ZnBa2H6 (P-3m1) / revTPSS / orientationally averaged effective hole mass (harmonic average): 0.606 m₀
Ag2SnS2Te (Imm2) / r2SCAN (remark: doubtful) / orientationally averaged effective hole mass (harmonic average): 0.192 m₀
In2HgTe2Se2 (P2) / PBEsol / orientationally averaged effective hole mass (harmonic average): 0.132 m₀ / Hill-averaged shear modulus GH: 14.73 GPa / VRH-averaged elastic modulus E: 38.11 GPa / maximum zone-centre phonon frequency ω_max of the modelled cell: 200.2 cm-1 / ΔH_mix relative to HgIn2Se4 (P-42m) and HgIn2Te4 (P-42m): 5.959 meV/atom / Hill-averaged Poisson ratio: 0.293
SnAg2MgS4 (I-42m) / vdW-DF / orientationally averaged effective hole mass (harmonic average): 0.431 m₀
PbAg2Br4 (C2/m) / GFN1-xTB (tight binding) (remark: doubtful: it relaxed to a cell whose proportions differ from the given one's by over 8%) / orientationally averaged effective hole mass (harmonic average): 1.519 m₀ / Hill-averaged shear modulus GH: 8.46 GPa / VRH-averaged elastic modulus E: 23.22 GPa / Hill-averaged Poisson ratio: 0.372 / longitudinal wave speed cL in a polycrystal: 2.666 km/s
Au2Sr2SSeF2 (P4mm) / EV93 / orientationally averaged effective hole mass (harmonic average): 0.800 m₀
YLiTe2 (P3m1) / MS2 / orientationally averaged effective hole mass (harmonic average): 0.385 m₀
ordered SrAs0.25P2.75 (P1) / r2SCAN (remark: doubtful) / orientationally averaged effective hole mass (harmonic average): 0.685 m₀
HgAg2SiTe4 (I-42m) / r2SCAN (remark: doubtful: the gap is so narrow that the bands may be inverted) / orientationally averaged effective hole mass (harmonic average): 0.094 m₀
SrBa2As2 (P-3m1) / PBEsol+D3(BJ) / orientationally averaged effective hole mass (harmonic average): 0.258 m₀
Pt3SnS8 (C2/m) / r2SCAN+D3(BJ) (remark: doubtful) / orientationally averaged effective hole mass (harmonic average): 1.435 m₀
AlGaInN3 (P3m1) / SCAN+rVV10 (remark: doubtful) / orientationally averaged effective hole mass (harmonic average): 0.444 m₀
LaSbO4 (lanthanum orthoantimonate) (C2/c) / r2SCAN (remark: doubtful) / orientationally averaged effective hole mass (harmonic average): 3.067 m₀
Na2KPO3S (Cm) / MGGAC (remark: doubtful) / orientationally averaged effective hole mass (harmonic average): 3.951 m₀
Ba3Se2Te (P-3m1) / GLLB-SC / orientationally averaged effective hole mass (harmonic average): 0.621 m₀
Mg4OTe3 (R3m) / PBEsol / orientationally averaged effective hole mass (harmonic average): 0.371 m₀
LiGaSe2 (lithium gallium selenide) (P-4m2) / PBEsol (remark: doubtful) / orientationally averaged effective hole mass (harmonic average): 0.435 m₀
RhLaH6 (R-3m) / r2SCAN / orientationally averaged effective hole mass (harmonic average): 0.423 m₀ / Hill-averaged shear modulus GH: 45.04 GPa / VRH-averaged elastic modulus E: 111.4 GPa / C11: 147.4 GPa / C12: 39.74 GPa
Sr2As2O2Se3 (C2/m) / PBEsol / orientationally averaged effective hole mass (harmonic average): 0.287 m₀ / Hill-averaged shear modulus GH: 27.16 GPa / VRH-averaged elastic modulus E: 66.24 GPa / maximum zone-centre phonon frequency ω_max of the modelled cell: 670.5 cm-1 / Hill-averaged Poisson ratio: 0.219 / longitudinal wave speed cL in a polycrystal: 3.844 km/s
Ca2FeH6 (calcium iron hydride) (Fm-3m) / LDA (remark: doubtful) / orientationally averaged effective hole mass (harmonic average): 9.155 m₀
Cs2SnHgCl6 (R-3) / TASK / orientationally averaged effective hole mass (harmonic average): 0.521 m₀
Al2GaYN4 (Pmm2) / r2SCAN+SOC / orientationally averaged effective hole mass (harmonic average): 1.558 m₀
ZnCd2MgTe4 (P-42m) / LDA / orientationally averaged effective hole mass (harmonic average): 0.194 m₀
CaBaOTe (P6_3mc) / BEEF-vdW / orientationally averaged effective hole mass (harmonic average): 0.978 m₀ / Hill-averaged shear modulus GH: 14.40 GPa / VRH-averaged elastic modulus E: 37.85 GPa / C11: 47.72 GPa / C12: 25.98 GPa